Computed values

Y2C (Cmcm)
functional: AM05
remark: doubtful: it includes the strain energy of another functional's geometry
total energy with respect to the R-3m structure: 89.93 meV/atom

AgRhS2 (R3m, No. 160)
functional: DFT (LDA)
remark: doubtful: it includes the strain energy of another functional's geometry
total energy with respect to the R-3m structure: 40.17 meV/atom

β-GaS, started as P63/mmc
functional: r2SCAN+D4
total energy with respect to the R-3m structure: -4.86 meV/atom

BSe (P-3m1)
functional: DFT (LDA)
remark: doubtful: it includes the strain energy of another functional's geometry
total energy with respect to the R-3m structure: 3.64 meV/atom

ordered BaS0.5Te0.5 (P4/mmm, No. 123)
functional: MS2
total energy with respect to the R-3m structure: 60.07 meV/atom

ordered BaSe0.5Te0.5 (P4/mmm, No. 123)
functional: MS0
total energy with respect to the R-3m structure: 23.69 meV/atom

NaN3 (R-3m, No. 166), started as R3m
functional: PET-OMAD-S+D3(BJ) (machine-learned potential)
total energy with respect to the R-3m structure: 0.00 meV/atom

Bi2Se2Te (Immm)
functional: r2SCAN+D3(BJ)
total energy with respect to the R-3m structure: 67.68 meV/atom

1T-ZrSe2 (P-3m1)
functional: DFT (LDA)
remark: doubtful: it includes the strain energy of another functional's geometry
total energy with respect to the R-3m structure: -15.18 meV/atom

InS (Fm-3m, No. 225)
functional: HSE06+D3(BJ)
remark: doubtful: it includes the strain energy of another functional's geometry
total energy with respect to the R-3m structure: 150.1 meV/atom

Bi2Te3 (R3m)
functional: r2SCAN+rVV10
remark: doubtful: it includes the strain energy of another functional's geometry
total energy with respect to the R-3m structure: 13.82 meV/atom